SiGe (P3m1) | DFT-PBEsol | lowest optical-branch frequency at the BZ center (negative for an imaginary mode): 56.50 cm-1